Calculations on monoclinic AlTi3N4 in C2/m, No. 12 (on the lattice of Sc3AlN4) with WC yield a density of states within about 0.2 eV of the Fermi level of 0.478 states/eV per atom.

Calculations on hexagonal Sn2Hf in P6222, No. 180 (+2.4% biaxial strain in the (0001) plane) with r2SCAN meta-GGA yield a density of states within about 0.2 eV of the Fermi level of 0.412 states/eV per atom and a mean in-plane stress, positive in tension of 4.806 GPa.

Calculations on hexagonal AuAgSr2Sb2 in P-6m2, No. 187 with DFT (PBEsol) (remark: doubtful) yield a density of states within about 0.2 eV of the Fermi level of 0.049 states/eV per atom.

With DFT-LDA, we obtain for monoclinic NiCo2Pd3Si3 in Pm, No. 6 a density of states within about 0.2 eV of the Fermi level of 0.702 states/eV per atom.

Calculations on cubic AlIr4Ti in F-43m, No. 216 (on the lattice of TiCo4Al) with r2SCAN+rVV10 yield a density of states within about 0.2 eV of the Fermi level of 0.533 states/eV per atom.

Calculations on PtPb4 in Ccce (on the lattice of PtSn4) with DFT (PBEsol) yield a density of states within about 0.2 eV of the Fermi level of 0.377 states/eV per atom.

Calculations on orthorhombic VZrTi2Si4 in Pmmm, No. 47 (on the lattice of Ti2TaVSi4) with DFT (PBEsol) yield a density of states within about 0.2 eV of the Fermi level of 0.532 states/eV per atom.

Calculations on trigonal Al2Ga2N3As in P3m1, No. 156 (+2% uniaxial strain along [11-20]) with PBEsol+D3 yield a density of states within about 0.2 eV of the Fermi level of 0.159 states/eV per atom, an energy relative to the unstrained cell of 1.968 meV/atom and a uniaxial stress, positive in tension of 3.108 GPa.